Simulation summary

Zr diffusion along the Σ7 (21-30)[0001] symmetric tilt grain boundary in hcp Ru | DFT (r2SCAN) (remark: this method missed its lab check) | vacancy-mediated migration barrier of substitutional Zr on Ru sites along [0001], as an Zr–vacancy pair 2.77 eV | vacancy-mediated migration barrier of substitutional Zr on Ru sites along [4-510], as an Zr–vacancy pair 3.96 eV | E_m(Zr_i) along [4-510], interstitial or interstitialcy 5.14 eV